According to r2SCAN meta-GGA, Ge4SSnTe4 (R-3m) (at 2 GPa) has a relative change in volume ΔV/V0 of -3.505 %.
At the rMS-RPBEl level, SrAg4Zn (P-6m2) (+3% biaxial strain in the (0001) plane) shows a volume of 22.1 Å³ per atom.
At the BEEF-vdW level, AlFe2Ge (Fmm2) (FM ordering) (remark: doubtful) shows a net spin moment of 0.04 μB per atom.
According to rev-vdW-DF2, C2ClNO (P-1) (remark: doubtful) has a directional harmonic mean hole mass ⟨1/mh*⟩⁻¹ of 4.233 m_0.
At the r2SCAN meta-GGA level, Ag4Pd5 (I4/m) shows a length of lattice vector a of 10.01 Å, a lattice constant c of 2.878 Å, a D_calc of 11.10 g/cm^3 and an average nearest-neighbor distance of 2.749 Å.
According to DFT-LDA, CrGaNi2 (P4/mmm) has an E_f of -0.08 eV atom⁻¹.
At the r2SCAN meta-GGA level, Cu4AgAl5 (P4/mmm) (+2.4% uniaxial strain along [110]) shows a volume of 13.7 Å³ per atom.
According to r2SCAN meta-GGA, Pd4Ti3 (I4/mmm) has a length of lattice vector a of 3.242 Å, a lattice constant c of 20.67 Å, a D_calc of 8.704 g/cm^3 and an average nearest-neighbor distance of 2.632 Å.
According to r2SCAN meta-GGA, Ti2SnN (P63/mmc) has an average DOS within approximately ±0.2 eV of the Fermi level of 0.740 states/eV per atom.
According to GGA-PBEsol, Ca2Au4Zn3Ga (P-4m2) (-4.5% uniaxial strain along [110]) has a volume of 19.3 Å³ per atom.
According to MACE-MPA-0 (machine-learned potential), Cs2H6NiPd (P-3m1) has an E_f of -0.26 eV atom⁻¹.
At the HSE06 hybrid DFT level, Cu2LiY2 (P4/mbm) (at 2 GPa) (remark: doubtful) shows an average DOS within approximately ±0.2 eV of the Fermi level of 0.715 states/eV per atom.
According to PET-OMat-S (machine-learned potential), Ag2NiSnS4 (I-4) has an E_f of -0.23 eV atom⁻¹.
According to r2SCAN meta-GGA, Ag3In5 (Pmmm) has a D_calc of 8.509 g/cm^3, an average nearest-neighbor distance of 3.038 Å, a length of lattice vector a of 4.371 Å, a unit-cell edge length b of 4.473 Å, a lattice constant c of 8.960 Å and an In-site bond length averaged over the 12 nearest neighbours of 3.158 Å.
According to HSE06 hybrid DFT, CdTe2Zn (P4/mmm) has an average DOS within approximately ±0.2 eV of the Fermi level of 0.359 states/eV per atom and an average band velocity magnitude at EF of 5.503 10⁵ m/s.
At the HSE06 hybrid DFT level, CuGaPd2 (P4/mmm) shows a volume of 13.9 Å³ per atom.